Calculated properties

We ran PET-OMat-S (machine-learned potential) on zinc blende boron phosphide ((001) biaxial strain, ε = +1.5%) and found that its E_strain is 5.502 meV atom⁻¹ and its mean biaxial stress (tension positive) is 4.964 GPa.